Computed values

| Crystal | System | Functional | Remark | Hf 4f ΔBE, initial-state part (ref. mean line inside defect-free m-HfO₂) [eV] | Total minus initial-state Hf 4f binding-energy shift, both referenced to the average inside monoclinic HfO₂ without the defect [eV] |
|---|---|---|---|---|---|
| monoclinic HfO2(001) on amorphous SiO2 | Hf atom (bonded to 5 O at 1.96 to 2.17 Å; 1.9 Å from the defect's centre; 1.7 Å into the monoclinic HfO2 from the interface) at an O vacancy (charge +1; spin moment 1 μB; 0.8 Å into the monoclinic HfO2 from the interface) in a stack | PBEsol ΔSCF on HSE06 geometries | atoms' shifts narrowly missed their lab check; one small model of the interface; the frozen core made Hf's shifts 21% too large in test molecules | 0.49 | -0.18 |